[PBE] AgCu3OS (R3m, rhombohedral): calculated energy gap = 1.1 eV
[PBE] cristobalite-type AsBO4: calculated energy gap = 4.5 eV